At the PET-MAD-S 1.6 (machine-learned potential) level, Br1 Ca1 F1 in F-43m (remark: doubtful: the cell and its end members may not have kept one structure) shows a CaF₂–CaBr₂ mixing energy (Fm-3m endmembers as reference) of 325.4 meV/atom.